When SrY3Rh8 (space group R3m, No. 160) is calculated with DFT-r2SCAN, the L* (CIELAB colour) is 83, the CIE a* is 7, the yellowness (b*) is 4 and the C* is 8. When CaY2Sc (space group R3m) is calculated with DFT-r2SCAN, the n(Y 4d) per atom summed over filled states is 2.2, the yttrium 4d band centre (filled states only, Fermi level at zero) is -0.95 eV, the n(Sc 3d) per atom summed over filled states is 1.7 and the scandium 3d band centre (filled states only, Fermi level at zero) is -0.82 eV. We ran DFT-r2SCAN on BaCa2Ag2 (space group Cmc2_1, No. 36) and found that its L* (CIELAB colour) is 83, its CIE a* is 7, its yellowness (b*) is 9 and its C* is 11. We ran DFT-r2SCAN on VMnRh4Ga2 (space group P4/mmm, No. 123) and found that its absorptive part of the interband relative permittivity at 0.5 eV is 43, its absorptive part of the interband relative permittivity at 0.75 eV is 31, its absorptive part of the interband relative permittivity at 1 eV is 31, its absorptive part of the interband relative permittivity at 1.25 eV is 32, its absorptive part of the interband relative permittivity at 1.5 eV is 26 and its absorptive part of the interband relative permittivity at 2 eV is 25. When NaAu3ZrSe4 (space group P-43m, No. 215) is calculated with DFT-HSE06, the calculated minimum direct band gap is 1.16 eV, the bandgap calculated with spin–orbit coupling (SOC) is 0.91 eV and the calculated direct gap E_g,dir with spin-orbit coupling included is 1.00 eV. When NaCa2LaO4 (space group P2/m, No. 10) is calculated with DFT-r2SCAN, the closest Ca–O contact distance is 2.36 Å, the closest La–O contact distance is 2.39 Å and the closest Na–O contact distance is 2.44 Å. When KLiIrCl6 (space group P-31c, No. 163) is calculated with r²SCAN+rVV10 shifted to the HSE06 gap, the calculated blueshift of the absorption onset from the bandgap is 0.01 eV, the optical absorption edge at 10 μm⁻¹ (direct transitions only) is 1.35 eV, the α at 589 nm (direct transitions only) is 0.00 per μm and the ideal solar cell efficiency for a 0.5 μm thick absorber with direct absorption only is 21.0 %. When YSc2S3 (space group Immm, No. 71) is calculated with DFT-r2SCAN, the 450 nm reflectance is 27 %, the 550 nm reflectance is 63 %, the 633 nm reflectance is 78 % and the 650 nm reflectance is 80 %. We ran DFT-HSE06 on Sr2UN3 (space group Fddd, No. 70) and found that its calculated electronic band gap is 2.2 eV. We ran DFT-r2SCAN on Ba4CuIr2O9 (space group P1, No. 1) and found that its splitting between the top valence band and the next same-spin band is 0.00 eV. When La2CuZn4Ge3 (space group P-4m2, No. 115) is calculated with DFT-r2SCAN, the absorptive part of the interband relative permittivity at 0.5 eV is 47, the absorptive part of the interband relative permittivity at 0.75 eV is 23, the absorptive part of the interband relative permittivity at 1 eV is 34, the absorptive part of the interband relative permittivity at 1.25 eV is 26, the absorptive part of the interband relative permittivity at 1.5 eV is 25 and the absorptive part of the interband relative permittivity at 2 eV is 24. When K2Tl3InCl6 (space group C2/m, No. 12) is calculated with r²SCAN+rVV10, the conduction-band density-of-states effective mass is 0.93 m_e, the electron effective density of states (Nc) at room temperature is 2.2e+19 cm^-3, the energy separation to the next conduction band is 0.36 eV, the valence-band hole effective mass is 0.66 m_e, the hole DOS mass m_dh is 1.9 m_e and the N_v at room temperature is 6.5e+19 cm^-3. We ran DFT-HSE06 on GdNi2O4 (space group Fd-3m, No. 227) and found that its calculated band gap in one spin channel is 5.09 eV. When C14H16N2O6Zn (space group P2_1/c, No. 14) is calculated with r²SCAN+SOC, the SOC-corrected r2SCAN band gap is 3.61 eV. When LaRh3C (space group Pm-3m, No. 221) is calculated with DFT-r2SCAN, the n(C 2p) per atom summed over filled states is 3.1 and the carbon 2p band centre (filled states only, Fermi level at zero) is -5.69 eV. When Zr3NiRhCuAl3 (space group P-6) is calculated with DFT-r2SCAN, the mean atomic volume is 17 Å3/atom.